Calculated properties

crystal  case  functional  remark  result
AlN(0001) with 0.75 ML NH$_{2}$ + 0.25 ML NH$_{3}$ on the surface Al atoms  reaction N-H* + Ru(tmm)(CO)3 → N-Ru(CO)3(tmm·H)* (with one of the surface's NH2 pulled off it and onto the Ru in the product's settled form, so that the unit has no bond to the surface; Ru(tmm)(CO)3 = tricarbonyl(trimethylenemethane)ruthenium), 1.00 nm² slab cell, gas phase at 10 Pa  transition-state theory on ωB97M-V//r²SCAN+rVV10  r2SCAN+rVV10 missed its lab check on sticking probabilities; a lower path may exist; a product has no bond to the surface, and might desorb; other bonds change too; the polar slab has an unscreened field; the product can fall back, so it assumes a further step that takes 1 s; with estimated vibrations  log10 of the net rate per site in s⁻¹, ignoring competing reactions (150 °C) -30.2; log10 of the net rate per site in s⁻¹, ignoring competing reactions (250 °C) -26.9; log10 of the net rate per site in s⁻¹, ignoring competing reactions (350 °C) -24.6; log10 of the net rate per site in s⁻¹, ignoring competing reactions (450 °C) -22.9
decomposition of adsorbed CCHCHCHCHC to adsorbed CHCHCHCHC and adsorbed atomic carbon on the Ir(111) surface  -  harmonic transition-state theory on rev-vdW-DF2  this method missed its lab check on barriers  log10 of the forward rate constant in s⁻¹ (200 °C) -6.3; log10 of the forward rate constant in s⁻¹ (300 °C) -2.7; log10 of the forward rate constant in s⁻¹ (400 °C) -0.1; log10 of the backward rate constant in s⁻¹ (300 °C, per site at unit coverages) -2.4